First-principles data

hydroxylated monoclinic HfO2(-111), with 2.3 terminal OH and 2.3 bridging OH per nm², F atom (bonded to C; F-C 1.36 Å; one of 4 alike) of intact adsorbed hexafluorobutadiene, coverage 0.76 per nm²
functional: HSE06 ΔSCF on r2SCAN+rVV10 geometries
remark: not checked against measurements; a bond of the surface opens
core-level F 1s binding-energy shift relative to F bonded to C in gaseous C₄F₆, a mean over 4 such atoms: -2.60 eV